Simulation summary

ordered Rb0.5Li0.5CeSe2 in Cmcm / r2SCAN+rVV10 / formation energy -2.0 eV per atom
La-Cu-Al compound LaCu2Al3 in Cmcm / DFT (r2SCAN) / width of hyperbolic range 0.00 eV / mean interband ε2 from 800 to 2500 nm 50